According to r2SCAN meta-GGA, scheelite LuVO4 has a bulk over shear modulus of 2.47, a longitudinal sound speed of 6.00 km/s, a transverse sound speed of 3.08 km/s, a mean sound speed of 3.45 km/s, a Debye temperature of 457 K and a minimum lattice thermal conductivity of 1.3 W/(m K).

At the r2SCAN meta-GGA level, tetragonal TiTaMn2 (space group P4/mmm, #123) shows a states at the Fermi level per eV per atom of its element (Ti 3d) of 0.30, a states at the Fermi level per eV per atom of its element (Ta 5d) of 0.17 and a states at the Fermi level per eV per atom of its element (Mn 3d) of 0.65.

According to r2SCAN+rVV10, monoclinic K2Ag2ThTe4 (space group C2/m, #12) has a mean electron effective mass of 0.61 electron masses.

At the r2SCAN meta-GGA level, monoclinic MgCu3P2 (space group C2/m, #12) shows a mean Bader basin volume (Mg) of 6.1 Å³, a mean Bader basin volume (Cu) of 12.5 Å³ and a mean Bader basin volume (P) of 20.5 Å³.